DFT results

half-Heusler SnPtMn, under biaxial strain of +2% in the (111) plane, other dimensions fixed
functional: PBE
net spin moment: 1.22 μB per atom
expt.: unstrained SnPtMn (C1b, F-43m): saturation moment per atom 1.14 μB

CoSrSeO$_{2}$ in P4/mmm
functional: PBEsol
net spin moment: 0.00 μB per atom

Mn$_{3}$Na$_{2}$P$_{2}$Cl$_{2}$ in C2/c
functional: PBEsol
net spin moment: 0.92 μB per atom

Cs5RbFe2O5 in Cm
functional: PBE+U
net spin moment: 0.00 μB per atom

CaCu5-type Co$_{5}$La
functional: vdW-DF-C09
net spin moment: 1.08 μB per atom
expt.: saturation moment per atom 1.18 μB (CaCu5 type)

NiGa2O4 in I4/mmm
functional: PBEsol
net spin moment: 0.05 μB per atom

rock-salt vanadium(II) oxide in Fm$\bar{3}$m, ε$_{biax}$ = +3% in the (110) plane
functional: r²SCAN
net spin moment: 0.00 μB per atom

GaCuWCr in P4mm, at 12 GPa
functional: PBE
net spin moment: 0.00 μB per atom

NiFeO$_{2}$ in C2/m, ε_[010] = -1.5%, uniaxial
functional: PBEsol
net spin moment: 0.00 μB per atom

CdMnS2 in Cm
functional: vdW-DF-cx
net spin moment: 1.25 μB per atom

Cu2Mn2AsSb in P21/m, -3% uniaxial strain along [100]
functional: PBE
net spin moment: 1.25 μB per atom

FePb$_{2}$N$_{2}$ in I4/mmm
functional: PBEsol
net spin moment: 0.64 μB per atom